Computed values

Task: estimate the r2SCAN result for Mg2NF [Fd-3m].
Answer: enthalpy of formation -1.96 eV atom⁻¹

Task: estimate the r2SCAN result for the Ni-In compound NiIn4 [Im-3m, cubic].
Answer: enthalpy of formation -0.07 eV atom⁻¹

Task: estimate the rVV10 result for the uranium copper silicide UCu2Si2 [P4/nmm, tetragonal] (remark: doubtful: it includes the strain energy of another functional's geometry).
Answer: enthalpy of formation -0.22 eV atom⁻¹

Task: estimate the LAK result for CaTiSeO6 [P-31m] (remark: doubtful: it includes the strain energy of another functional's geometry).
Answer: enthalpy of formation -2.00 eV atom⁻¹